the gas-phase dissociative ionization e⁻ + SiHMe2Cl → SiHMeCl⁺ + CH3 + 2 e⁻ was studied in B2GP-PLYP-D3(BJ)//ωB97X-D3(BJ) (remark: not checked against measurements), where its thermochemical threshold E_th(0 K) equals 11.04 eV.
Within r²SCAN-D4/SMD//B3LYP-D4 with 12 explicit outer waters, the aqueous equilibrium [Au(H2O)2]⁺ + C2H8N2 ⇌ [Au(C2H9N2)(OH)]⁺ + H2O (ligand, in any protonation state: ethylenediamine) (remark: the same calculation in ωB97M-V/SMD missed its lab check; the method's mean absolute error on like measurements is 1.9 log units; a structure keeps a stray imaginary mode) is found to have a log stability constant (log₁₀ K) at 25 °C of 16.2.
Within r²SCAN, near-interface oxygen vacancy in a-Al₂O₃/a-InGa₃Zn₂O₈ (4.0 Å from interface 2 in a-Al₂O₃, coordinated by 3 Al, E_F at the a-InGa₃Zn₂O₈ VBM, chemical potential referenced to O₂ molecules) (remark: one site in one model; the defect moves or rebonds away from this site; a lower structure may be missing; not checked against measurements) is found to have a defect formation energy E_f for q = +2 of -0.38 eV.
Within r²SCAN-D4//PBE0-D3(BJ), the gas-phase reaction Zn(NMe2)2 → Zn(NMe2) + NMe2 (remark: not checked against measurements) is found to have a bond strength as the dissociation enthalpy at T = 298 K of 262.4 kJ mol⁻¹.
Within LAK on r²SCAN geometries, a Ga atom (bonded to 5 O; 3.28 Å from the defect) at interstitial H (charge +1; as a hydroxyl; nearest metals Ga at 2.4 Å, Ga at 2.4 Å, Ga at 2.7 Å, Ga at 2.8 Å and Ga at 3.0 Å) in amorphous ternary oxide containing indium and gallium in a mole ratio of 1 to 2 (remark: such values missed their lab check; a learned potential made the glass; includes a lasting rearrangement of the glass) is found to have a nuclear quadrupole coupling constant C_Q of ⁷¹Ga of -13.8 MHz.
Within PBEsol, S substituting for Si at the coincidence interface of B20 CoSi(001) with Ta-terminated WC-type TaN(0001) (one solute atom per 1.54 nm², matched at 8:21 surface cells, rotated by 0°, TaN strained by -0.5% and -1.5%) (remark: the same calculation in r2SCAN missed its lab check; an idealized interface, with no sites tried inside the TaN; the interface was relaxed in a higher electronic state; the conductor would break within itself first) is found to have an effect of solute on work of separation, per solute atom, Rice-Wang (positive = cohesion-enhancing, negative = embrittling), CoSi-side fracture surface carrying the solute of -0.39 eV.
the bimolecular oxidative-addition reaction between Ni(CO)₃(g) and HCl(g) producing NiHCl(CO)₃(g) was studied in ωB97M-V on a saddle from the learned potential OrbMol-v2 (remark: not checked against measurements; DFT didn't confirm this saddle), where its singlet TS electronic energy with respect to the isolated reactants equals 55.9 kJ mol⁻¹.
Al at the Ta position in tantalum carbide (Fm3̄m) (rich limits from the elemental reference phases or the onset of spontaneous vacancy formation, neglecting secondary compound phases) was studied in PBEsol on r²SCAN geometries (remark: not checked against measurements), where its solution energy of Al under Ta-rich conditions, relative to bulk Al equals 0.80 eV and its solution energy of Al under C-rich conditions, relative to bulk Al equals 0.37 eV.
substitutional Bi on the W site in freestanding 2H-WS₂ monolayer was studied in r²SCAN+rVV10 (remark: such values missed their lab check), where its (-1/-2) level relative to the valence band maximum equals 2.32 eV, its (-1/-2) level's depth below the conduction band minimum equals -0.35 eV and its absolute (-1/-2) transition level (vacuum level = 0) equals -3.63 eV.
YAgSi (P6̄2m) (cell and coordinates from the r²SCAN meta-GGA) was studied in LAK + Boltzmann transport with a constant mean free path (remark: not checked against measurements), where its Δρ_⊥/ρ_0 (orbital, averaged over three axes, Bλ = 100 T·nm) equals 3.5 %, its Δρ_⊥/ρ_0 (orbital, averaged over three axes, Bλ = 1000 T·nm) equals 140 %, its longitudinal orbital MR ratio [ρ(B) − ρ(0)]/ρ(0) at Bℓ = 100 T nm, three-axis mean equals 1.1 % and its longitudinal orbital MR ratio [ρ(B) − ρ(0)]/ρ(0) at Bℓ = 1000 T nm, three-axis mean equals 20 %.
Within r²SCAN+rVV10, an isolated Ru atom on suspended single-layer h-BN containing a hexavacancy (one hexagonal ring removed) (relaxed adsorption geometry) (remark: this method missed its lab check) is found to have a d_⊥ from the sheet mid-plane of 0.00 Å.
the intermediate in the aqueous cleavage of the Ga-Sb bond of Ga(OH)2(H2O)-SbH2 (a cluster model of GaSb) by water (3 further explicit waters, in pure water, hydrolysis; at this point: with the bond whole and no new group other than water on the metal) was studied in B3LYP-D4/C-PCM, where its interatomic distance r(Ga-Sb) for the bond to the departing group equals 2.710 Å.